Calculated properties

r²SCAN predicts that hexagonal Pd6ZnSb2 in P-62m has an avg. Bader vol. (Pd) of 17.0 Å³, an avg. Bader vol. (Zn) of 10.9 Å³ and an avg. Bader vol. (Sb) of 17.5 Å³.
r²SCAN gives tetragonal BaCuGa6 in P4/mmm a Fermi-level density of states of 0.24 per eV per atom.
r²SCAN gives Am6ZrO12 in R-3 an absolute value of the spin moment μ_S at the Am site (SOC included) of 4.93 μ_B and a total spin magnetic moment with spin-orbit coupling of 33.02 μB per formula unit.
r²SCAN predicts that MgPt2Zn3Si2 in P3m1 has a product of resistivity and electron mean free path along the least favourable axis of 45.4 ×10⁻¹⁶ Ω m².